First-principles data

[RPBE on rescaled r²SCAN geometries] TaC in Fm-3m, O trapped at a vacancy of Ta, O next to 5 Ta, host C displaced off the lattice sites, including the vacancy's formation, O taken from H2O with release of H2, removed Ta referred to the pure element (remark: not checked against measurements): solution energy without ZPE correction = 5.17 eV, solution energy including r2SCAN zero-point energy = 4.94 eV
[r2SCAN] interstitial Tl in OSG (SiCOH) (a quarter of bridging linkages CH2), charge +1, Fermi level at the gap centre, ⟨lowest-energy site⟩ averaged over the simulation cells (remark: not checked against measurements; the glass is a bond-switching model): solution energy with respect to elemental bulk Tl = 0.66 eV, solution energy relative to a free Tl atom = -1.42 eV
[r²SCAN+rVV10] a-SiBCN (8 at.% H, Si28B24N54C8H10 supercell), one HF molecule, lowest-energy interstitial site of one cell, centre 1.91 Å from the nearest pristine host atom, shortest contact with the host H···N 1.51 Å (remark: not checked against measurements; the glass is a bond-switching model; for the intact gas, which may also react with the glass): E(host + dissolved gas) − E(host) − E(free gas) = -0.78 eV, zero-point energy correction to the solution energy = 0.05 eV
[r2SCAN] excess Al atom dissolved in fluorosilicate glass (SiOF) at 7% F, charge state 0, ground-state site in each structural model, averaged over models (remark: not checked against measurements; the glass is a bond-switching model): solution energy with respect to elemental bulk Al = 2.05 eV, solution energy relative to a free Al atom = -1.53 eV
[r²SCAN+rVV10] densified amorphous SiO2 network, one He atom, lowest-energy interstitial site of one cell, centre 3.02 Å from the nearest pristine host atom, shortest contact with the host He···O 3.03 Å (remark: not checked against measurements; the glass is a bond-switching model): E(host + dissolved gas) − E(host) − E(free gas) = -0.05 eV, zero-point energy correction to the solution energy = 0.02 eV
[PBE0-D3(BJ) on r²SCAN+rVV10 geometries] H-free amorphous silicon oxycarbide with 9 at.% C (Si42C10O64 model), one N2 molecule, lowest-energy interstitial site of one cell, centre 3.27 Å from the nearest pristine host atom, shortest contact with the host N···O 3.07 Å (remark: not checked against measurements; the glass is a bond-switching model; for the intact gas, which may also react with the glass): E(host + dissolved gas) − E(host) − E(free gas) = -0.29 eV
[RPBE on rescaled r²SCAN geometries] B2Ti in P6/mmm, #191, interstitial O atom, most favorable site, O 1-fold coordinated to B, μ_O referenced to H2O consumed and H2 formed (remark: not checked against measurements): solution energy without ZPE correction = 5.15 eV, solution energy including r2SCAN zero-point energy = 4.99 eV
[r2SCAN] Mo2N in I4_1/amd, #141, Co at the N position, Δμ_i ≤ 0 and vacancy E_f ≥ 0 as the only bounds on the rich limits, no limits from other compounds (remark: not checked against measurements; the host's order may not be its lowest; the perfect host can distort, which makes this less sure): Co impurity formation energy in the Mo-rich limit, referenced to bulk Co = 3.87 eV, Co impurity formation energy in the N-rich limit, referenced to bulk Co = 3.91 eV
[rev-vdW-DF2 on r²SCAN+rVV10 geometries] amorphous hydrogenated carbon (a-C:H) containing 36 at.% hydrogen (C96H54 model), one CO2 molecule, lowest-energy interstitial site of one cell, centre 2.8 Å from the nearest pristine host atom, shortest contact with the host O···H 2.45 Å (remark: not checked against measurements; the glass is a bond-switching model; for the intact gas, which may also react with the glass): E(host + dissolved gas) − E(host) − E(free gas) = -0.45 eV
[r2SCAN] Rh in Fm-3m, #225, interstitial H atom, H absorbed from H2 gas into its preferred site, coordinated to 6 Rh: solution energy without ZPE correction = 0.27 eV, ZPE-corrected solution energy = 0.25 eV
[r2SCAN] Al3Ti in I4/mmm, #139, one F atom captured by the Al monovacancy, lowest-energy V_Al site, F coordination: 2 Ti + 2 Al, incl. E_f(V_Al), μ_F from F2(g), μ_Al from pure Al (remark: not checked against measurements): solution energy without ZPE correction = -0.68 eV, ZPE-corrected solution energy = -0.67 eV
[PBE0-D3(BJ) on r²SCAN+rVV10 geometries] ZrO2 in the amorphous state, one Ne atom, lowest-energy interstitial site of one cell, centre 2.28 Å from the nearest pristine host atom, shortest contact with the host Ne···O 2.48 Å (remark: not checked against measurements; a learned potential made the glass): E(host + dissolved gas) − E(host) − E(free gas) = 0.45 eV